Computed values

Within ωB97X-D3(BJ), the transition state of the gas-phase ligand exchange Pt(MeCp)(CH3)3 + AlH(CH3)2 → PtH(MeCp)(CH3)2 + Al(CH3)3 (singlet path, step 1 of 2) is found to have a Pt-C bond length (bond that breaks during the reaction) of 2.09 angstrom, a Pt–C Mayer BO (bond cleaved in the reaction) of 0.83, an Al-H bond length (bond that breaks during the reaction) of 1.60 angstrom, an Al–H Mayer BO (bond cleaved in the reaction) of 0.77, a r_Pt–H (bond formed during the reaction) of 2.38 angstrom and a Mayer bond order for the platinum–hydrogen bond established in the course of the reaction of 0.12. Substitutional Fe on the Al site (FeAl) in wurtzite AlN (neutral, 5 unpaired electrons, 1e20 defects/cm³) was studied in PBEsol (partly with r2SCAN force constants) + T-matrix and Boltzmann transport (remark: the same calculation in r2SCAN missed its lab check; leaves out scattering by the defect's spin or reorientation), where its mode-averaged phonon-defect scattering rate at ν = 2 THz equals 0.29 ns⁻¹, its mode-averaged phonon-defect scattering rate at ν = 3 THz equals 2.0 ns⁻¹, its mode-averaged phonon-defect scattering rate at ν = 4 THz equals 11 ns⁻¹, its mode-averaged phonon-defect scattering rate at ν = 6 THz equals 150 ns⁻¹, its mode-averaged phonon-defect scattering rate at ν = 8 THz equals 73 ns⁻¹ and its mode-averaged phonon-defect scattering rate at ν = 12 THz equals 62 ns⁻¹. the reaction Ru(acac)3* → Ru(acac)2* + acac* on Ru(0001) precovered with 0.6 acac per nm² (1.59 nm² cell, acac: acetylacetonate) was studied in rev-vdW-DF2 (remark: this method missed its lab check on clean surfaces' barriers; the barrier may be too high, as the path starts above the reactants' lowest state; any barrier to entering the layer is left out; DFT didn't follow the whole path), where its transition-state energy referenced to the vapour-phase reactant equals -2.05 eV. Within r2SCAN, an H atom (neighbours Ga at 1.60 Å (which has 3 O), Zn at 2.04 Å (5 O), Zn at 2.11 Å (4 O); nearest O at 2.48 and 2.58 Å; H at 2.25 Å) at an O vacancy holding two H (charge 0; as two H on metals; the missing O was bonded to 1 Ga and 3 Zn; nearest metals Ga at 1.8 Å, Zn at 2.0 Å, Zn at 2.2 Å, Zn at 2.2 Å and Ga at 3.0 Å) in amorphous oxide with a metal composition of In:Ga:Zn = 1:3:2 (remark: such values missed their lab check, which had only other elements; a learned potential made the glass) is found to have a nuclear quadrupole coupling constant C_Q of ²H of 0.061 MHz and an electric field gradient asymmetry parameter of 0.46. lone platinum atom on a free-standing one-layer 1T-TiS₂ membrane with one missing S atom in the top face (where it lands from above) was studied in r2SCAN+rVV10, where its electrons lost by Pt according to Bader charge analysis equals -0.71 e, its Hirshfeld spin moment of Pt equals 0.00 Bohr magnetons, its net spin magnetization equals 0 Bohr magnetons and its shortest Pt–Ti distance d_min equals 2.50 angstrom. Within r2SCAN, the Sc vacancy (VSc) in Sc1 Si1 [Cmcm] is found to have a relaxation volume V_rel calculated with a supercell of 96 lattice sites of -1.3 Å^3. Within r2SCAN, a complex of substitutional Mg on the Zn site and an interstitial H atom (Mg_Zn–Hᵢ) in Ga1 In1 O4 Zn1 [P2/m] (Ga and Zn ordered in rows, charge +1) (remark: such values missed their lab check, which had only other elements) is found to have a Zn 2p binding energy shift relative to defect-free bulk in the initial-state approximation (single atom 2.7 Å from the defect centre) of 0.69 eV, a Ga 2p binding energy shift relative to defect-free bulk in the initial-state approximation (single atom 2.7 Å from the defect centre) of 0.62 eV, an In 3d binding energy shift relative to defect-free bulk in the initial-state approximation (single atom 3.0 Å from the defect centre) of 0.47 eV, a Ga 2p binding energy shift relative to defect-free bulk in the initial-state approximation (single atom 3.3 Å from the defect centre) of 0.66 eV, a Ga 2p binding energy shift relative to defect-free bulk in the initial-state approximation (single atom 3.9 Å from the defect centre) of 0.40 eV and a Zn 2p binding energy shift relative to defect-free bulk in the initial-state approximation (single atom 3.9 Å from the defect centre) of 0.40 eV. Within r2SCAN, an H atom (neighbours In at 1.79 Å (which has 4 O), In at 2.29 Å (5 O); nearest O at 2.93 and 2.99 Å) at an O vacancy holding one H (charge +1; as H on metal; the missing O was bonded to 2 In and 1 Zn; nearest metals In at 2.0 Å, Zn at 2.1 Å, In at 2.2 Å, In at 3.1 Å and Zn at 3.7 Å) in amorphous In-Zn mixed oxide with a molar In-to-Zn ratio of 1:1 (remark: such values missed their lab check, which had only other elements; a learned potential made the glass) is found to have a nuclear quadrupole coupling constant C_Q of ²H of 0.058 MHz and an electric field gradient asymmetry parameter of 0.12. Within ωB97M-V//ωB97X-D3(BJ), the gas-phase dissociative electron attachment e⁻ + Fe(CO)3(CNMe) → Fe(CO)2(CNMe)⁻ + CO (CNMe: methyl isocyanide) (remark: not checked against measurements; the double hybrid and the other functionals disagree; a ground state's spin is unsure; spin-contaminated) is found to have a thermochemical threshold Eth(0 K) of 0.30 eV. A freestanding 0.64-nm-thick (100)-oriented thin film of N1 Ti1 [Fm-3m] (3 atomic layers, with 5.6 H atoms/nm² adsorbed in an ordered layer on the top face) was studied in r2SCAN (remark: the adsorbed layer is unstable against desorbing as molecules), where its relaxed interlayer distance between layers 1 and 2 from the top equals 2.125 angstrom and its relaxed interlayer distance between layers 2 and 3 from the top equals 2.096 angstrom. An inhibitor layer of butanoic acid (bound by nPrCOOH + OH* → C4H7O2* + H2O) on amorphous SiO₂ surface bearing 4.1 OH groups per nm² (1.45 nm² cell) was studied in ωB97M-V//r2SCAN+rVV10 (remark: r2SCAN+rVV10 missed its lab check on layers' densities and losses; one patch of a glass that a learned potential made; the slab has a lower form), where its saturated surface coverage, with filling stopped when sites run out or the energy gain per further molecule is more than 0.7 eV below that of the first equals 4.1 molecules per nm². Within harmonic transition-state theory on optB88-vdW//rev-vdW-DF2, the reaction HI* + O* → OH* + I* on Ni/Si-terminated NiSi(010) (axes b < a < c) (remark: the same calculation in rev-vdW-DF2 missed its lab check on barriers) is found to have a base-10 logarithm of the per-site reverse rate constant in s⁻¹ at 300 °C and unit coverages of 3.4. Within DD-RSH-CAM, substitutional S on the As site (SAs) in Al1 As4 In3 [P-43m] (an ordered alloy) (remark: this method missed its lab check) is found to have a max. stable charge state q of 1 e and a minimum stable charge state of 0.00 e. An interstitial B atom (Bᵢ) in Hf1 O4 Zr1 [P-1] (an ordered alloy) was studied in HSE06 (remark: a lower state may be missing; a charge may not be stable; the host's gap may be too narrow; this method missed its lab check), where its charge-state transition level (+1/0) referenced to the VBM equals 4.81 eV, its donor ionization energy (+1/0) equals 0.64 eV, its acceptor ionization energy (0/-1) equals 4.86 eV and its charge-state transition level (0/-1) under the CBM equals 0.59 eV. the homogeneous gas reaction in which Ru(C₆H₆) oxidatively adds H₂ to afford RuH₂(C₆H₆) was studied in CCSD(T)//ωB97X-D3(BJ) (ωB97X-V for some structures) (remark: the same calculation in ωB97M-V missed its lab check on transition metals' reaction enthalpies), where its enthalpy of reaction at 298 K equals -141.7 kJ/mol. wurtzite Al0.75Sc0.25N with Mg on 18.8% of the cation sites and compensating vacancies on 6.25% of the N sites (stress-free, one quasi-random Al27Sc12Mg9N45 cell, single domain) was studied in r2SCAN+rVV10 (remark: this method missed its lab check), where its d33,f piezo coefficient of a clamped thin film (c-axis direction) equals 48.68 pm/V. Within PBEsol, Re6 cluster on W(110) (lowest form found, unreacted with the surface) (remark: the same calculation in r2SCAN+rVV10 missed its lab check) is found to have an Eb = [n E_adatom/slab − E_cluster/slab − (n − 1) E_slab]/n of 0.34 eV, an energy to remove one atom from the cluster as an isolated adatom of 0.68 eV, an E/atom above the bulk metal of 0.82 eV, an energy released per atom on forming the adsorbed cluster from free gas-phase atoms (positive if exothermic) of 7.96 eV, a reaction energy for dissociation into adsorbed fragments of 4 and 2 atoms of 1.09 eV and a reaction energy for dissociation into adsorbed fragments of 3 and 3 atoms of 1.31 eV. The reaction PH3(g) → PH2* + H* (dissociative adsorption) at the two atoms of one dimer (bare Si and bare Si) on clean Si(001)-2×1, with one Ge atom in the nearest like top site that isn't bonded to the site (2.36 nm² cell) was studied in RPBE//r2SCAN+rVV10 (remark: not checked against measurements; the adsorbed state is at another site), where its adsorption energy of the reactant before it reacts (negative values mean binding) equals -0.76 eV. a trivalent silicon defect bonded to three oxygen atoms near the SiO₂/Si(001) interface in model 2 (2.6 Å into the amorphous SiO2 from interface 1, total charge 0, reaction: Si-H + H2O → Si-OH + H2) was studied in HISS (remark: one path at one site in one model; not checked against measurements), where its E_rel of the initial state (ref. charge-neutral passivated site alone and free H₂O) equals -0.14 eV and its energy of the activated complex (ref. charge-neutral passivated site alone and free H₂O) equals 1.80 eV. interstitial H in amorphous In-Sn-Zn-O with an In:Sn:Zn atomic ratio of 3:1:2 (145-atom sample no. 4) was studied in DD-PBE0 (remark: a learned potential made the glass; not checked against measurements), where its (+1/-1) transition level below the conduction band minimum (most stable site for each charge state, hydride only for charge -1) equals -0.84 eV and its E_CBM − ε(+1/-1), each charge state in its own ground-state site equals -0.27 eV. the protonolysis reaction SiHCl₃(g) + HCOOH(g) → SiCl₃OCHO(g) + H₂(g) was studied in ωB97M-V//ωB97X-D3(BJ), where its Eckart tunneling correction factor for the highest transition state at 100 °C equals 1.5, its Eckart tunneling correction factor for the highest transition state at 200 °C equals 1.3, its Eckart tunneling correction factor for the highest transition state at 300 °C equals 1.2 and its Eckart tunneling correction factor for the highest transition state at 400 °C equals 1.1. Within scalar-relativistic CCSD(T), an isolated neutral Mg–Rb atom pair (lowest electronic state found, relative to the separate atoms) (remark: not checked against measurements) is found to have an interatomic potential at 1.3 Å of 34.87 eV, an interatomic potential at 1.4 Å of 25.12 eV, an interatomic potential at 1.5 Å of 18.29 eV, an interatomic potential at 1.6 Å of 13.52 eV, an interatomic potential at 1.8 Å of 7.867 eV and an interatomic potential at 2 Å of 4.965 eV. Oᵢ migration in B2 Ti1 [P6/mmm] (in the slowest direction, along [001]) was studied in RPBE + harmonic transition-state theory on rescaled r2SCAN geometries and vibrations (remark: not checked against measurements; most of the impurity would be trapped at vacancies, so a measured diffusivity would be lower), where its common logarithm of the diffusion constant in m² s⁻¹ at 100 °C equals -19.1, its common logarithm of the diffusion constant in m² s⁻¹ at 400 °C equals -13.1, its common logarithm of the diffusion constant in m² s⁻¹ at 800 °C equals -10.3, its diffusion activation energy Q (from the slope of the Arrhenius plot at 400 °C) equals 0.99 eV and its log10 D0 (D0 in m²/s, T = 400 °C) equals -5.6. an unsupported (011) nanosheet comprising 4 cationic layers of orthorhombic Pca21-ZrO₂ (polar axis c, with 3 H2O taken up on each face and 1 × (H⁺ taken off on the positive face and H⁺ added on the negative face) per 38 Å² cell) was studied in r2SCAN+rVV10 (remark: not checked against measurements), where its average bond length of 3-fold coordinated O at the positive polar surface equals 2.10 angstrom, its average net atomic charge (Bader) of oxygen with 3 cation neighbors at the polarization's positive face equals -1.30 e, its avg. OH–cation bond length (OH bound to 1 cation, positive polar face) equals 2.09 angstrom, its mean net charge from Bader analysis of OH with 1 cation neighbour on the polarisation's positive face equals -0.69 e, its average cation–OH bond length for 2-fold coordinated OH on the positive polar surface equals 2.21 angstrom and its avg. Bader partial charge of OH (bound to 2 cations, positive polar surface) equals -0.71 e. Within LC-ωPBE-D3(BJ)/SMD//B3LYP-D4, aqueous Ge-Si scission with HF₂⁻ as the etching species (GeH₂(SiH₃)-SiH₃ cluster for SiGe) (3 further explicit waters, etchant at 1 mol/L, direct path with no adduct) (remark: this method missed its lab check) is found to have a Gibbs free energy of the reactant complex relative to the separated reactants at 25 °C of 28.2 kJ/mol, a relative free energy of the TS (Ge-F formation, Ge-Si cleavage and H transfer, separated reactants = 0, 25 °C) of 172.8 kJ/mol and a relative free energy of the product complex (PC) at 25 °C, with the sum of the isolated reactants set to zero of 36.7 kJ/mol. The removal of one surface atom as GaF(g) on surface formed by adsorbing HF on bare GaAs(110) at an areal density of 0.7 nm⁻² (1.35 nm² cell) was studied in rev-vdW-DF2//r2SCAN+rVV10 (remark: not checked against measurements; an upper bound), where its ΔE_rem (minimum over sites found, any ligands supplied by the surface) equals 1.90 eV. the body-centred cubic Mo(110) / Cl / body-centred cubic Mo(110) stack with Cl at 12.5 × 10¹⁴ cm⁻² (listed from the bottom up, close-packed rows parallel) was studied in RPBE (remark: the same calculation in r2SCAN missed its lab check; an idealized interface; a small or negative work is unsure), where its separation energy per unit area at the weakest plane equals -0.04 J/m2. SiF₃–CH₃ + HF (aqueous Si–C cleavage, low-k organosilicate cluster model) (4 further explicit waters, etchant at 1 mol/L, associative path) was studied in ωB97M-V/C-PCM//B3LYP-D4 (remark: this method missed its lab check; the change with temperature is unreliable), where its log10 of the Eyring rate constant per bond (s⁻¹) at 80 °C and 1 M etchant equals -10.9. An O atom (bonded to 3 In; 2.87 Å from the defect) at an O vacancy (charge +2; the missing O was bonded to 3 In and 1 Zn; nearest metals In at 2.1 Å, In at 2.2 Å, Zn at 2.4 Å, In at 2.8 Å and Zn at 3.5 Å) in amorphous oxide with a metal composition of In:Ga:Zn = 1:1:2 was studied in r2SCAN (remark: such values missed their lab check; a learned potential made the glass; includes a lasting rearrangement of the glass), where its ¹⁷O NMR quadrupolar coupling parameter C_Q equals 5.71 MHz and its electric field gradient asymmetry parameter equals 0.77. A Ga atom (bonded to 4 O at 1.80 to 1.89 Å; 6.4 Å into the amorphous InGaZnO4 from the interface) in a stack of atomistic model 2 of the all-amorphous SiO₂-on-InGaZnO₄ stack was studied in HSE06 (remark: one small model of the interface), where its q_Ga (IAO, ground state) equals 1.02 e. The reaction SiCl2(g) + H* → SiHCl2* (insertion in a surface bond) at a surface Si atom on H-passivated Si(001)-(2×1) (2.36 nm² cell) was studied in r2SCAN+rVV10 (remark: not checked against measurements), where its activation energy with respect to the adsorbed reactant equals 0.56 eV, its ΔETS with reactants at infinite separation as reference equals -0.07 eV, its reverse reaction barrier equals 1.96 eV and its overall energy barrier (largest rise from any state to a later one) equals 0.56 eV. Within r2SCAN+rVV10, wurtzite GaN containing 4.17 at.% ytterbium relative to total cations (stress-free, one quasi-random Ga46Yb2N48 cell, single domain) (remark: not checked against measurements) is found to have a piezoelectric tensor component e33 of 0.89 C/m2, a piezoelectric tensor component e31 of -0.46 C/m2, a piezoelectric tensor component e15 of -0.32 C/m2 and an effective e31 of a clamped film of -0.71 C/m2.